Computed values

Ba(OH)₂·3H₂O (No. 62), free holes by r2SCAN+SOC (remark: The holes are so heavy that they may hop rather than move in bands, which the calculation assumes) => Seebeck coefficient α for a doping density of 1e+18/cm³ at 300 K 764 μV/K, Seebeck coefficient α for a doping density of 1e+19/cm³ at 300 K 566 μV/K, Seebeck coefficient α for a doping density of 1e+20/cm³ at 300 K 369 μV/K, Seebeck coefficient α for a doping density of 1e+21/cm³ at 300 K 180 μV/K
CaYCuTe₂Se (No. 63), n-type carriers by r2SCAN+SOC (remark: The undoped crystal's own electrons and holes change the coefficient by 10 μV/K or more up to 10¹⁸ per cm³ at 900 K, and the second set's often at heavier doping and lower temperature too. Those values hang on the gap, and on giving electrons and holes the same relaxation time. r2SCAN usually makes a gap too narrow. HSE06 gives these bands a gap of 1.01 eV) => Seebeck coefficient α for a doping density of 1e+18/cm³ at 300 K -441 μV/K, Seebeck coefficient α for a doping density of 1e+19/cm³ at 300 K -247 μV/K, Seebeck coefficient α for a doping density of 1e+20/cm³ at 300 K -86 μV/K, Seebeck coefficient α for a doping density of 1e+21/cm³ at 300 K -25 μV/K
sodium sulfate (No. 63), free holes by r2SCAN+SOC => Seebeck coefficient α for a doping density of 1e+18/cm³ at 300 K 657 μV/K, Seebeck coefficient α for a doping density of 1e+19/cm³ at 300 K 460 μV/K, Seebeck coefficient α for a doping density of 1e+20/cm³ at 300 K 267 μV/K, Seebeck coefficient α for a doping density of 1e+21/cm³ at 300 K 104 μV/K
magnesium hydrogen selenite (No. 14), free holes by r2SCAN+SOC (remark: The holes are so heavy that they may hop rather than move in bands, which the calculation assumes) => Seebeck coefficient α for a doping density of 1e+18/cm³ at 300 K 780 μV/K, Seebeck coefficient α for a doping density of 1e+19/cm³ at 300 K 582 μV/K, Seebeck coefficient α for a doping density of 1e+20/cm³ at 300 K 383 μV/K, Seebeck coefficient α for a doping density of 1e+21/cm³ at 300 K 184 μV/K
BiMgO₃ (No. 14), free holes by r2SCAN+SOC => Seebeck coefficient α for a doping density of 1e+18/cm³ at 300 K 674 μV/K, Seebeck coefficient α for a doping density of 1e+19/cm³ at 300 K 476 μV/K, Seebeck coefficient α for a doping density of 1e+20/cm³ at 300 K 279 μV/K, Seebeck coefficient α for a doping density of 1e+21/cm³ at 300 K 100 μV/K
Sr2TeS (R-3m), holes by HSE06+SOC => Seebeck coefficient α for a doping density of 1e+18/cm³ at 300 K 405 μV/K, Seebeck coefficient α for a doping density of 1e+19/cm³ at 300 K 216 μV/K, Seebeck coefficient α for a doping density of 1e+20/cm³ at 300 K 78 μV/K, Seebeck coefficient α for a doping density of 1e+21/cm³ at 300 K 30 μV/K
Ag₂HgSnSe₂S₂ (No. 5), free holes by r2SCAN+SOC (remark: The undoped crystal's own electrons and holes change the coefficient by 10 μV/K or more up to 10¹⁸ per cm³ at 300 K, up to 10¹⁹ at 600 K and up to 10²⁰ at 900 K, and the second set's often at heavier doping and lower temperature too. Those values, of which some even have their sign reversed, hang on the gap, and on giving electrons and holes the same relaxation time. r2SCAN usually makes a gap too narrow. HSE06 gives these bands a gap of 0.74 eV) => Seebeck coefficient α for a doping density of 1e+18/cm³ at 300 K 497 μV/K, Seebeck coefficient α for a doping density of 1e+19/cm³ at 300 K 368 μV/K, Seebeck coefficient α for a doping density of 1e+20/cm³ at 300 K 188 μV/K, Seebeck coefficient α for a doping density of 1e+21/cm³ at 300 K 74 μV/K
Ba₂SnTe₃ (No. 15), free holes by HSE06+SOC => Seebeck coefficient α for a doping density of 1e+18/cm³ at 300 K 677 μV/K, Seebeck coefficient α for a doping density of 1e+19/cm³ at 300 K 479 μV/K, Seebeck coefficient α for a doping density of 1e+20/cm³ at 300 K 284 μV/K, Seebeck coefficient α for a doping density of 1e+21/cm³ at 300 K 106 μV/K
monoclinic LiErO₂, free holes by r2SCAN+SOC => Seebeck coefficient α for a doping density of 1e+18/cm³ at 300 K 743 μV/K, Seebeck coefficient α for a doping density of 1e+19/cm³ at 300 K 545 μV/K, Seebeck coefficient α for a doping density of 1e+20/cm³ at 300 K 351 μV/K, Seebeck coefficient α for a doping density of 1e+21/cm³ at 300 K 174 μV/K
TiGe₂O₆ (No. 15), free holes by HSE06+SOC => Seebeck coefficient α for a doping density of 1e+18/cm³ at 300 K 706 μV/K, Seebeck coefficient α for a doping density of 1e+19/cm³ at 300 K 508 μV/K, Seebeck coefficient α for a doping density of 1e+20/cm³ at 300 K 312 μV/K, Seebeck coefficient α for a doping density of 1e+21/cm³ at 300 K 132 μV/K
Ba₂OBr₂ (No. 72), n-type carriers by HSE06+SOC => Seebeck coefficient α for a doping density of 1e+18/cm³ at 300 K -424 μV/K, Seebeck coefficient α for a doping density of 1e+19/cm³ at 300 K -232 μV/K, Seebeck coefficient α for a doping density of 1e+20/cm³ at 300 K -80 μV/K
Sr₃TeSe₂ (No. 164), free holes by r2SCAN+SOC => Seebeck coefficient α for a doping density of 1e+18/cm³ at 300 K 435 μV/K, Seebeck coefficient α for a doping density of 1e+19/cm³ at 300 K 245 μV/K, Seebeck coefficient α for a doping density of 1e+20/cm³ at 300 K 96 μV/K, Seebeck coefficient α for a doping density of 1e+21/cm³ at 300 K 31 μV/K
yttrium sulfate (No. 167), free holes by r2SCAN+SOC (remark: The holes are so heavy that they may hop rather than move in bands, which the calculation assumes) => Seebeck coefficient α for a doping density of 1e+18/cm³ at 300 K 762 μV/K, Seebeck coefficient α for a doping density of 1e+19/cm³ at 300 K 564 μV/K, Seebeck coefficient α for a doping density of 1e+20/cm³ at 300 K 367 μV/K, Seebeck coefficient α for a doping density of 1e+21/cm³ at 300 K 174 μV/K
Sr2HfS4 (Pbam), holes by HSE06+SOC => Seebeck coefficient α for a doping density of 1e+18/cm³ at 300 K 458 μV/K, Seebeck coefficient α for a doping density of 1e+19/cm³ at 300 K 266 μV/K, Seebeck coefficient α for a doping density of 1e+20/cm³ at 300 K 113 μV/K, Seebeck coefficient α for a doping density of 1e+21/cm³ at 300 K 40 μV/K
CaZn₂Sb₂ (No. 164), free holes by r2SCAN+SOC (remark: The undoped crystal's own electrons and holes change the coefficient by 10 μV/K or more up to 10¹⁹ per cm³ at 300 K, up to 10¹⁹ at 600 K and up to 10²⁰ at 900 K, and the second set's often at heavier doping and lower temperature too. Those values, of which some even have their sign reversed, hang on the overlap, and on giving electrons and holes the same relaxation time. r2SCAN can close a real gap. HSE06 gives these bands a gap of 0.27 eV) => Seebeck coefficient α for a doping density of 1e+18/cm³ at 300 K -66 μV/K, Seebeck coefficient α for a doping density of 1e+19/cm³ at 300 K 59 μV/K, Seebeck coefficient α for a doping density of 1e+20/cm³ at 300 K 59 μV/K
HgAsP (No. 156), free holes by HSE06+SOC => Seebeck coefficient α for a doping density of 1e+18/cm³ at 300 K 550 μV/K, Seebeck coefficient α for a doping density of 1e+19/cm³ at 300 K 352 μV/K, Seebeck coefficient α for a doping density of 1e+20/cm³ at 300 K 159 μV/K, Seebeck coefficient α for a doping density of 1e+21/cm³ at 300 K 48 μV/K
elpasolite Cs2NaBiF6 (Fm-3m), holes by r2SCAN+SOC (remark: The holes are so heavy that they may hop rather than move in bands, which the calculation assumes) => Seebeck coefficient α for a doping density of 1e+18/cm³ at 300 K 805 μV/K, Seebeck coefficient α for a doping density of 1e+19/cm³ at 300 K 606 μV/K, Seebeck coefficient α for a doping density of 1e+20/cm³ at 300 K 408 μV/K, Seebeck coefficient α for a doping density of 1e+21/cm³ at 300 K 205 μV/K
Ca3Mg2Cu2As4 (P-3m1), holes by HSE06+SOC => Seebeck coefficient α for a doping density of 1e+18/cm³ at 300 K 373 μV/K, Seebeck coefficient α for a doping density of 1e+19/cm³ at 300 K 188 μV/K, Seebeck coefficient α for a doping density of 1e+20/cm³ at 300 K 73 μV/K
SrCaF₄ (No. 166), n-type carriers by HSE06+SOC => Seebeck coefficient α for a doping density of 1e+18/cm³ at 300 K -413 μV/K, Seebeck coefficient α for a doping density of 1e+19/cm³ at 300 K -221 μV/K, Seebeck coefficient α for a doping density of 1e+20/cm³ at 300 K -73 μV/K
LaZnPO (No. 129), free holes by HSE06+SOC => Seebeck coefficient α for a doping density of 1e+18/cm³ at 300 K 535 μV/K, Seebeck coefficient α for a doping density of 1e+19/cm³ at 300 K 342 μV/K, Seebeck coefficient α for a doping density of 1e+20/cm³ at 300 K 174 μV/K, Seebeck coefficient α for a doping density of 1e+21/cm³ at 300 K 44 μV/K
ZrAs2O7 (C2/c), holes by HSE06+SOC => Seebeck coefficient α for a doping density of 1e+18/cm³ at 300 K 684 μV/K, Seebeck coefficient α for a doping density of 1e+19/cm³ at 300 K 486 μV/K, Seebeck coefficient α for a doping density of 1e+20/cm³ at 300 K 290 μV/K, Seebeck coefficient α for a doping density of 1e+21/cm³ at 300 K 116 μV/K
Al(OH)₂Cl·2H₂O (No. 15), free holes by r2SCAN+SOC (remark: The holes are so heavy that they may hop rather than move in bands, which the calculation assumes) => Seebeck coefficient α for a doping density of 1e+18/cm³ at 300 K 800 μV/K, Seebeck coefficient α for a doping density of 1e+19/cm³ at 300 K 602 μV/K, Seebeck coefficient α for a doping density of 1e+20/cm³ at 300 K 403 μV/K, Seebeck coefficient α for a doping density of 1e+21/cm³ at 300 K 204 μV/K
BaZr(PO₄)₂ (No. 164), n-type carriers by r2SCAN+SOC => Seebeck coefficient α for a doping density of 1e+18/cm³ at 300 K -498 μV/K, Seebeck coefficient α for a doping density of 1e+19/cm³ at 300 K -302 μV/K, Seebeck coefficient α for a doping density of 1e+20/cm³ at 300 K -131 μV/K, Seebeck coefficient α for a doping density of 1e+21/cm³ at 300 K -27 μV/K
ferroelectric cesium dihydrogen phosphate, free holes by HSE06+SOC (remark: The holes are so heavy that they may hop rather than move in bands, which the calculation assumes) => Seebeck coefficient α for a doping density of 1e+18/cm³ at 300 K 755 μV/K, Seebeck coefficient α for a doping density of 1e+19/cm³ at 300 K 556 μV/K, Seebeck coefficient α for a doping density of 1e+20/cm³ at 300 K 358 μV/K, Seebeck coefficient α for a doping density of 1e+21/cm³ at 300 K 163 μV/K
Ag₂HgSiSe₂S₂ (No. 42), free holes by r2SCAN+SOC (remark: The undoped crystal's own electrons and holes change the coefficient by 10 μV/K or more up to 10¹⁸ per cm³ at 600 K and up to 10¹⁹ at 900 K, and the second set's often at heavier doping and lower temperature too. Those values, of which some even have their sign reversed, hang on the gap, and on giving electrons and holes the same relaxation time. r2SCAN usually makes a gap too narrow. HSE06 gives these bands a gap of 1.08 eV) => Seebeck coefficient α for a doping density of 1e+18/cm³ at 300 K 537 μV/K, Seebeck coefficient α for a doping density of 1e+19/cm³ at 300 K 341 μV/K, Seebeck coefficient α for a doping density of 1e+20/cm³ at 300 K 162 μV/K, Seebeck coefficient α for a doping density of 1e+21/cm³ at 300 K 47 μV/K
hexagonal YGaO3 (P63cm), electrons by r2SCAN+SOC => Seebeck coefficient α for a doping density of 1e+18/cm³ at 300 K -376 μV/K, Seebeck coefficient α for a doping density of 1e+19/cm³ at 300 K -186 μV/K, Seebeck coefficient α for a doping density of 1e+20/cm³ at 300 K -58 μV/K
BaLa₂Ti₃O₁₀ (No. 63), n-type carriers by r2SCAN+SOC => Seebeck coefficient α for a doping density of 1e+18/cm³ at 300 K -481 μV/K, Seebeck coefficient α for a doping density of 1e+19/cm³ at 300 K -283 μV/K, Seebeck coefficient α for a doping density of 1e+20/cm³ at 300 K -93 μV/K, Seebeck coefficient α for a doping density of 1e+21/cm³ at 300 K -33 μV/K
KSn₂Cl₅ (No. 140), n-type carriers by r2SCAN+SOC => Seebeck coefficient α for a doping density of 1e+18/cm³ at 300 K -512 μV/K, Seebeck coefficient α for a doping density of 1e+19/cm³ at 300 K -314 μV/K, Seebeck coefficient α for a doping density of 1e+20/cm³ at 300 K -126 μV/K, Seebeck coefficient α for a doping density of 1e+21/cm³ at 300 K -61 μV/K
Ag₂InBS₄ (No. 82), n-type carriers by HSE06+SOC => Seebeck coefficient α for a doping density of 1e+18/cm³ at 300 K -298 μV/K, Seebeck coefficient α for a doping density of 1e+19/cm³ at 300 K -124 μV/K, Seebeck coefficient α for a doping density of 1e+20/cm³ at 300 K -33 μV/K
glaserite-type K₃ScV₂O₈, n-type carriers by r2SCAN+SOC => Seebeck coefficient α for a doping density of 1e+18/cm³ at 300 K -614 μV/K, Seebeck coefficient α for a doping density of 1e+19/cm³ at 300 K -417 μV/K, Seebeck coefficient α for a doping density of 1e+20/cm³ at 300 K -228 μV/K, Seebeck coefficient α for a doping density of 1e+21/cm³ at 300 K -81 μV/K
chalcopyrite CdGeP2 (I-42d), holes by r2SCAN+SOC => Seebeck coefficient α for a doping density of 1e+18/cm³ at 300 K 382 μV/K, Seebeck coefficient α for a doping density of 1e+19/cm³ at 300 K 214 μV/K, Seebeck coefficient α for a doping density of 1e+20/cm³ at 300 K 116 μV/K, Seebeck coefficient α for a doping density of 1e+21/cm³ at 300 K 51 μV/K
platinum sesquisulfide (No. 166), n-type carriers by r2SCAN+SOC (remark: The undoped crystal's own electrons and holes change the coefficient by 10 μV/K or more up to 10²¹ per cm³ at 300 K, up to 10²¹ at 600 K and up to 10²¹ at 900 K, and the second set's often at heavier doping and lower temperature too. Those values, of which some even have their sign reversed, hang on the overlap, and on giving electrons and holes the same relaxation time. r2SCAN can close a real gap. HSE06 gives these bands no gap) => Seebeck coefficient α for a doping density of 1e+18/cm³ at 300 K 9 μV/K, Seebeck coefficient α for a doping density of 1e+19/cm³ at 300 K 9 μV/K, Seebeck coefficient α for a doping density of 1e+20/cm³ at 300 K 9 μV/K, Seebeck coefficient α for a doping density of 1e+21/cm³ at 300 K 10 μV/K